First-principles data

Compound	Symmetry	Case	Functional	Remark	Result
MoC	P-6m2	Ni migration by the vacancy mechanism, on C's site, paired with a vacancy of C	r2SCAN	-	Q_B(Ni, TS) from Bader charge analysis -0.55 e; magnetic moment of Ni at the transition state 0 Bohr magnetons; V_rel (saddle point) 9.6 Å³; d_min(Ni-Mo) at the TS 2.28 angstrom; d_min(Ni-C) at the TS 2.84 angstrom
bare (111)-oriented platinum surface	-	C atom (in CO; bonded to O, and to 3 Pt of the surface; one of 2 alike) of the adsorbed product of the step Co(C5H5)(CO)* → Co(C5H5)* + CO* (earlier: CoCp(CO)2 dissociates at its bond to CO), surface coverage 0.94 nm⁻²	RPBE ΔSCF on r2SCAN+rVV10 geometries	not checked against measurements; the program warned about the relaxation's electronic state; the product may have lower forms	C 1s binding energy shift vs. C bound to O and Co in gaseous CpCo(CO)2 (adsorbate-free surface's work function added) -1.30 eV
tetragonal P42/nmc ZrO2 with Ca substituting 6.25% of the cation sites and charge-compensating vacancies on 3.12% of the O sites	-	+2% biaxial strain relative to the polar phase's (001) plane, lowest-energy orientation for this phase, one Zr30Ca2O62 SQS cell	r2SCAN+rVV10	not checked against measurements; the tetragonal cell is distorted, and is tetragonal only on average	short lattice constant of the pseudocubic cell 5.075 angstrom; intermediate pseudo-cubic cell parameter 5.193 angstrom; longest pseudocubic axis 5.325 angstrom
gaseous MoCp	-	name: (cyclopentadienyl)molybdenum	binary-encounter-Bethe (BEB) theory on G0W0 levels//ωB97X-D3(BJ)	not checked against measurements	Maxwellian electron-impact ionization rate coefficient at T_e = 2 eV 2.4e-15 m³/s; Maxwellian electron-impact ionization rate coefficient at T_e = 3 eV 1.1e-14 m³/s; Maxwellian electron-impact ionization rate coefficient at T_e = 5 eV 4.8e-14 m³/s; Maxwellian electron-impact ionization rate coefficient at T_e = 10 eV 1.8e-13 m³/s
bare Co(0001)	-	surface Co atom (bonded to 9 Co, and to S of the adsorbate; 0.1 Å above the adsorbate-free surface's top heavy atom; one of 2 alike) beside intact adsorbed H2S, coverage 1.19 per nm²	r2SCAN+rVV10	at best metastable, as a reacted form is lower	shortest Co–Co bond length 2.43 angstrom; length of the longest cobalt–cobalt bond 2.54 angstrom; Co(surface)-S(adsorbate) bond distance 2.21 angstrom
interfacial Pt in the Rh(111)/Al2O3(0001) coincidence interface (alpha polymorph of Al2O3, Al-terminated)	-	one solute per 0.75 nm² of interface, lattice-matched at 3:1 surface cells with a 30° twist, mismatch strain of -2.2% and -2.2% taken up by Al2O3	RPBE	not checked against measurements; an idealized interface, with no sites tried inside the Al2O3; the cell's two interfaces act on each other across the thin layer	min E_seg vs. substitutional solute in bulk Rh (E_seg < 0: segregation favored) -0.02 eV
threefold-coordinated Si with two O and one Si neighbours and an unpaired dangling bond, near the SiO2/Si(110) interface	-	1.4 Å into the amorphous SiO2 from interface 1, total charge 0, reaction: Si-F + H2O → Si-OH + HF	r2SCAN+rVV10	one path at one site in one model; a route with other bond changes is lower; not checked against measurements	barrier for the forward reaction 1.79 eV
monoclinic hafnium dioxide	-	defect pair of a substitutional tantalum impurity at the hafnium site and a substitutional lutetium impurity at the hafnium site, charge -1, spin 1/2, about C1 symmetry, nucleus: O with 1 Ta at 2.03 Å and 2 Hf at 2.07 to 2.12 Å, 2.03 Å from the atom with the most spin	HSE06	-	¹⁷O A-tensor eigenvalue of smallest magnitude -2.56 MHz; intermediate-magnitude principal value of the ¹⁷O hyperfine tensor 6.37 MHz; ¹⁷O A-tensor eigenvalue of largest magnitude 8.41 MHz; core-polarization contribution to the ¹⁷O isotropic hyperfine coupling constant 0.70 MHz
α-cristobalite SiO2(101) with 4.9 single silanols per nm²	-	band of the O-H stretch of hydrogen-bonded OH bonded to Si (one mode per cell) at the reacting site after the step O-HfI3* + NH3 → O-HfI2(NH2)* + HI (earlier: HfI4 binds at O-H and loses I as HI), 1.6 nm² cell	rev-vdW-DF2	the product may have lower forms	bond length averaged over the stretching bonds 1.007 angstrom
surface reaction Al(CH3)* ⟶ Al* + CH3* over aluminum-terminated Ni2Al3 (10-11)	-	-	rev-vdW-DF2	this method puts whole depositions too far uphill	surface reaction energy ΔE, each adsorbate in its own cell -0.22 eV
amorphous multicomponent oxide with In, Ga and Zn cations in a mole ratio of 1:3:2	-	Zn atom (neighbours O at 1.93, 1.94, 1.97 and 2.03 Å; nearest metal Ga at 2.83 Å; 3.93 Å from the defect) at interstitial H (charge +1; as a hydroxyl; nearest metals Ga at 2.4 Å, In at 2.5 Å, In at 2.5 Å, Zn at 2.7 Å and Ga at 2.9 Å)	HSE06 ΔSCF on r2SCAN geometries	not checked against measurements; a learned potential made the glass; without the cell's charged background, about 0.2 eV higher per unit of positive charge	Zn 2p binding energy relative to the average for zinc in the defect-free film 0.05 eV
B_C–H complex near the interface between SiO2 and the polar faces of 4H-SiC	-	in the 4H-SiC, 6.4 Å away from interface 1 with SiO2, Si face (0001)	HSE06	one site in one model; shallow levels aren't counted; the passivant doesn't stay bonded at the defect	q(E_F = E_VBM), 4H-SiC 0.00 e; stable defect charge in the n-type limit (E_F = E_CBM) of 4H-SiC -2 e
Al(111) with no preadsorbed species	-	band of the antisymmetric C-H stretch of CH3 bonded to C (4 modes per cell) at the reacting site after the step Ru(dmbd)(CO)3 → Ru(dmbd)(CO)2* + CO* (dmbd = 2,3-dimethylbutadiene), 1.1 nm² per periodic cell	r2SCAN+rVV10	not checked against measurements; the product may have lower forms	IR band intensity per simulation cell (electric field along the surface normal) 5.2 km/mol
B1-phase AlN with Ga occupying 4.17% and Y occupying 4.17% of cation sites	-	zero pressure, one Al44Ga2Y2N48 SQS	LDA	the same calculation in r2SCAN+rVV10 missed its lab check	total energy relative to the wurtzite structure 249.6 meV per formula unit
ZrSiO4	I41/amd	vacancy of Si, charge 0, spin 1, about C1 symmetry, nucleus: O with 1 Si at 1.64 Å and 2 Zr at 2.17 to 2.24 Å, 2.65 Å from the atom with the most spin	PBEsol on HSE06 geometries	a lower, rearranged state exists; the state is in doubt	Fermi contact hyperfine coupling a_iso of ¹⁷O -2.76 MHz; ¹⁷O dipolar hyperfine coupling T (A∥ = a_iso + 2T) -2.61 MHz; quadrupolar coupling constant χ of oxygen-17 -2.16 MHz; Voronoi atomic spin population ρ 0.029 electrons
aqueous cleavage of the Si-O bond of Si(OSiH3)2(CH3)-OSiH3 (a cluster model of a low-k organosilicate) by water (helped by acetic acid)	-	explicit solvation by 3 further H2O, 1 mol dm⁻³ etchant, by an associative mechanism	ωB97M-V/C-PCM//B3LYP-D4	this method missed its lab check; in ωB97M-V/SMD it lies below a neighboring minimum, so is no barrier from that side	Gibbs energy of activation Δ‡G for TS1 measured from the isolated reactants (formation of the Si-O bond, 25 °C) 80.4 kJ/mol